We ran PBEsol on SnHgAg<sub>2</sub>S<sub>2</sub>Se<sub>2</sub> (Amm2) and found that its V/N is 25.6 Å³/atom.

We ran DD-RSH-CAM on C<sub>20</sub>H<sub>12</sub>N<sub>4</sub>S<sub>4</sub> (C2/c) (external pressure of 2 GPa) and found that its theoretical energy band gap is 2.35 eV.

When scheelite zirconium orthogermanate (sheared by +2.25% between the [100] and [001] axes) is calculated with r2SCAN (remark: doubtful), the electron band mass is 1.00 m_0.

When Ge2Sn4Se5Te (P3m1) (+4.5% shear strain between [1-100] and [11-20]) is calculated with N12, the strain energy is 4.668 meV/atom and the τ is 1.230 GPa.

When Te2SeSO8 (Cm) (-0.8% uniaxial strain along [100]) is calculated with HSE06, the theoretical energy band gap is 4.21 eV.

When Ti<sub>2</sub>MgC (R-3m) is calculated with r2SCAN, the density of states within about 0.2 eV of the Fermi energy is 0.523 states/eV per atom and the average v<sub>F</sub> is 2.932 10⁵ m/s.

As measured, BS (rhombohedral (r-BS), R-3m) has an optical gap of 3.1 eV (powder, absorption onset at 400 nm, p-type, UV-vis absorption). We ran vdW-DF-C09 on boron monosulfide (Fmm2) (in the BSe lattice) and found that its theoretical energy band gap is 1.48 eV.

When Ga<sub>4</sub>AuPt<sub>3</sub>Sr<sub>2</sub> (P-4m2) (in the Sr<sub>2</sub>Pt<sub>3</sub>AuSn<sub>4</sub> lattice) is calculated with r2SCAN (remark: doubtful), the density of states within about 0.2 eV of the Fermi energy is 0.452 states/eV per atom.